Simulation summary

We ran RPA@PBEsol//r2SCAN+rVV10 on H<sub>2</sub>O-adsorbed hydroxylated bixbyite In<sub>2</sub>O<sub>3</sub> (111) surface, 3.4 bridging OH groups/nm² (undissociated, 0.56 molecules/nm²) (remark: not checked against measurements) and found that its binding energy to the surface (negative if bound) is -0.93 eV.

We ran rev-vdW-DF2 on atomic B on the Al/Ni-terminated NiAl(110) surface (1.4 B atoms/nm², most stable site) (remark: this method missed its lab check on pure metals) and found that its B chemisorption energy (gas ref. BH<sub>3</sub> − 3/2 H<sub>2</sub>, exothermic negative) is -0.35 eV.

We ran DFT-HSE06 on P adsorbed on free-standing single-layer 2H-WSe<sub>2</sub> (remark: the same atoms are lower as another defect; such values missed their lab check) and found that its charge-state transition level (0/+1) referenced to the VBM is 0.22 eV, its charge-state transition level (0/+1) under the CBM is 1.86 eV, its position of the +1/0 defect transition level relative to E<sub>vac</sub> is -5.25 eV, its charge-state transition level (-1/0) referenced to the VBM is 1.76 eV, its charge-state transition level (-1/0) under the CBM is 0.31 eV and its position of the 0/-1 defect transition level relative to E<sub>vac</sub> is -3.71 eV.

When a free-standing (111) slab of nonpolar orthorhombic (Pbcn) HfO<sub>2</sub> with 2 cation layers (orientation given in the axes of a 4.9 × 5.7 × 5.2 Å cell, both faces clean) is calculated with LDA on r2SCAN+rVV10 geometries (remark: not checked against measurements), the E<sub>surf</sub> (mean of both faces) is 1.55 J m⁻², the excess energy over the monoclinic bulk crystal (space group P21/c) is 1348.4 meV per cation, the polymorph energy of the bulk from which the slab was cut, measured from the monoclinic (P21/c) bulk is 184.9 meV per cation and the size of the vacuum-level shift from one face to the other is 0.00 eV.

When a substitutional hafnium dopant in Mo (molybdenum) is calculated with RPBE (remark: the same calculation in PBEsol missed its lab check), the relaxation volume is 4.5 Å³, the slope of the defect formation energy versus biaxial strain in the (110) plane (tensile positive) is -79 meV/% and the dE_f/dε (uniaxial stress ∥ [100], tensile ε > 0) is -35 meV/%.

We ran r2SCAN+rVV10 on a shorted capacitor of tetragonal (P4mm) PbTiO3 (001) between Ir(001) electrodes (17 cation planes thick, ending in PbO, fcc Ir strained to fit the film, abrupt single-domain model, planes counted from the interface that the polarization points away from) (remark: not checked against measurements) and found that its electronic density of states D(E<sub>F</sub>) in cation layer 13 is 8.4e-05 per eV per cation, its electronic density of states D(E<sub>F</sub>) in cation layer 14 is 0.00083 per eV per cation, its electronic density of states D(E<sub>F</sub>) in cation layer 15 is 0.0022 per eV per cation, its electronic density of states D(E<sub>F</sub>) in cation layer 16 is 0.014 per eV per cation and its electronic density of states D(E<sub>F</sub>) in cation layer 17 is 0.082 per eV per cation.

We ran rev-vdW-DF2//r2SCAN+rVV10 on the etch step *Sr + *OH + HBr(g) → *Sr-Br + H2O(g) (HBr turning OH into H2O, with its Br going to Sr) on hydroxylated tetragonal SrTiO3(001), SrO-ended, with 3.3 OH that bridge two Sr and 3.3 lattice OH per nm² (1.21 nm^2 surface supercell) (remark: not checked against measurements; no saddle was found; the surface is metastable, as it has a lower form) and found that its overall barrier including desorption (largest rise from any state to a later one) is 0.57 eV.

We ran r2SCAN ΔSCF on HSE06 geometries on a Zn atom (bonded to 5 O at 1.96 to 2.18 Å; 3.8 Å into the amorphous InGaZnO4 from the interface) in a stack of a-SiO<sub>2</sub>/a-InGaZnO<sub>4</sub> stack (remark: atoms' shifts narrowly missed their lab check; one small model of the interface) and found that its Zn 2p binding energy shift relative to the average inside the amorphous InGaZnO<sub>4</sub> is -0.23 eV.

When Co4 cluster on Cu(111) (most favorable adsorption geometry found, cluster unreacted with the surface) is calculated with r2SCAN+rVV10 (remark: this method missed its lab check), the average adatom–adatom binding energy per atom of the cluster, isolated-adatom reference (positive = attractive) is 0.47 eV, the reaction energy for cluster(N) → cluster(N−1) + isolated adatom, all adsorbed is 0.77 eV, the average energy per atom needed to remove all atoms of the cluster from the surface to vacuum as free atoms is 3.61 eV and the energy cost of dividing into two surface-bound clusters with 2 and 2 atoms is 1.11 eV.

We ran RPBE//r2SCAN+rVV10 on the reaction PH3(g) → PH2* + H* (dissociative adsorption) at the two atoms of one dimer (bare Si and bare Si) on clean Si(001)-(2×1) with a subsurface As atom under the reaction site (periodic surface cell, 2.36 nm²) (remark: not checked against measurements) and found that its binding energy before reaction (negative if bound) is -0.66 eV.

We ran LAK on r2SCAN geometries on GaN:Te (P6_3mc, N_Te = 9.2×10²⁰ cm⁻³, substitutional on 2.08% of the N sublattice) (periodic neutral impurities, r2SCAN lattice of the undoped host, spin-orbit coupling neglected) (remark: the same calculation in HSE06 missed its lab check) and found that its theoretical band gap change of the undoped host at the same electron concentration in a jellium background is -0.016 eV, its shift of the absorption edge to higher energy in the dopant-free host with the same number of extra electrons in jellium is 1.277 eV, its m*<sub>e</sub>,opt of the undoped host at matched carrier density with jellium compensation is 0.419 m_e and its bare free-carrier plasmon energy of the impurity-free host with the same number of added electrons in jellium is 1.74 eV.

We ran rev-vdW-DF2//r2SCAN+rVV10 on the reaction RuO4 → RuO3* + O* at a full inhibitor layer of trimethylamine (bound by NMe3 → C3H8N* + ½ H2; 3.2 per nm²), less one molecule per cell, on Ru(0001) (clean surface) (simulation cell cross-section 1.57 nm²) (remark: not checked against measurements; an unconfirmed saddle) and found that its transition-state energy relative to the separated reactants is -4.62 eV and its change in transition-state energy due to the inhibitor (inhibited − uninhibited, most favorable site on each) is -0.08 eV.

When gaseous Ru(CO)3(OH2) (name: aquatricarbonylruthenium) is calculated with binary-encounter-Bethe (BEB) theory on Hartree-Fock orbitals with an ωB97M-V threshold (remark: not checked against measurements; Hartree-Fock's electronic state may differ from DFT's), the ionization rate constant K<sub>iz</sub> for Maxwellian electrons at T<sub>e</sub> = 2 eV is 9.8e-16 m³/s, the ionization rate constant K<sub>iz</sub> for Maxwellian electrons at T<sub>e</sub> = 3 eV is 5.2e-15 m³/s, the ionization rate constant K<sub>iz</sub> for Maxwellian electrons at T<sub>e</sub> = 5 eV is 2.5e-14 m³/s and the ionization rate constant K<sub>iz</sub> for Maxwellian electrons at T<sub>e</sub> = 10 eV is 1.1e-13 m³/s.

We ran DD-r2SCAN on interstitial Co in diamond cubic Si (Fd-3m) (in the lowest form on its migration path) (remark: a rival form or path lies close; the same calculation in r2SCAN missed its lab check) and found that its relaxation volume of the defect with charge 0 is -0.4 Å³.

When the C + Ni system (two neutral atoms in free space) (lowest state found, E(AB) − E(A) − E(B)) is calculated with scalar-relativistic LDA (remark: not checked against measurements), the interaction energy ΔE<sub>int</sub> at 1.4 Å is -5.277 eV.

When an O atom (bonded to 4 In; 3.04 Å from the defect) at interstitial H (charge -1; as a hydroxyl; nearest metals In at 2.4 Å, In at 2.6 Å, Zn at 2.6 Å, In at 2.6 Å and In at 3.3 Å) in amorphous phase of In-Ga-Zn-O with 2:1:1 cation stoichiometry is calculated with HSE06 on r2SCAN geometries (remark: such values missed their lab check; a learned potential made the glass; it may ionize in a larger cell; metals trap two of the electrons, and in HSE06 such forms are almost never as stable as charge +1), the C_Q(¹⁷O) is -2.78 MHz.